First-principles data

[DFT-HSE06] FeCo4Ni (P3m1), (11-20) surface, 7.4 Å film (remark: doubtful: it includes the strain energy of another functional's geometry): surface energy = 1.23 J m-2